Simulation summary

compound  symmetry  method  remark  formation energy per atom [eV per atom]  expt.
C₂NiY  #38  revPBE  -  -0.31  -
AgAsSe₂  #166  r2SCAN+rVV10  -  -0.10  AgAsSe2 (phase not stated): formation enthalpy = -54.4 kJ/mol (298 K, EMF)
chalcopyrite CdSnP2  I-42d  optB86b-vdW  -  -0.09  formation enthalpy = -89.8 kJ/mol
CdI2-type manganese diiodide  -  RPBE  -  -0.52  formation enthalpy = -59.3 kcal/mol, or -0.857 eV/atom (298 K)
PrPt2  Fd-3m  PET-OMat (a learned potential that was trained on PBE), at its own relaxed structure and not DFT's  -  -1.03  -
selenium tetrachloride (SeCl₄)  #15  B3LYP  it relaxed far from the starting structure  -0.29  formation enthalpy = -188.3 kJ/mol, or -0.3903 eV/atom (298 K)
CdI2-type vanadium dichloride  #164  r2SCAN+U+rVV10  -  -1.62  formation enthalpy = -452 kJ/mol, or -1.56 eV/atom (298 K)
La3Si2  P4/mbm  vdW-DF3-opt2  -  -0.65  -
Rb4Ge(P2S6)2  C2/c  r2SCAN+D3  -  -0.82  -
chalcopyrite copper indium diselenide  -  r2SCAN+D3  -  -0.53  formation enthalpy = -200 kJ/mol
AsNaSe₂  #61  revPBE+D3  it relaxed far from the starting structure  -0.54  -
chalcopyrite AgInSe2  I-42d  HSE06+D3  -  -0.48  formation enthalpy = -0.6265 eV/atom